Calculations on RbMgCuTe2 [I-4m2] (+1% uniaxial strain along [110]) with r²SCAN yield an electron effective mass m* of 0.20 m0.

With GGA-PBEsol, we obtain for tantalum cobalt silicide (TaCoSi) [#216] a Voigt–Reuss–Hill shear modulus of 123.0 GPa, an E_VRH of 311.2 GPa, a C11 of 382.7 GPa, a C12 of 139.4 GPa and a C44 of 123.9 GPa.

With GW (G0W0 from PBE), we obtain for MgGa2O4 [Pnma] a calculated band-gap energy of 4.89 eV.

With GGA-PBEsol, we obtain for Hg4SSeTe2 [#82] (under biaxial strain of +0.8% in the (100) plane) a strain energy of 0.388 meV/atom and an average of the two in-plane principal stresses (tension taken as positive) of 0.295 GPa.